At the DFT (PBE) level, Al2 Au1 (I4/mcm) (ε_biax = +1.5% in the (110) plane) shows a N(E) within ~0.2 eV of EF of 0.360 states/eV per atom.
At the rev-vdW-DF2 level, Bi2 Ge1 Sb2 Se7 (P-3m1) shows a ρ_calc of 6.571 g/cm³, an avg. NN distance rNN of 2.850 angstrom, an a of 4.089 angstrom, a c of 22.45 angstrom and an avg. 1NN shell distance (Se site) of 2.920 angstrom.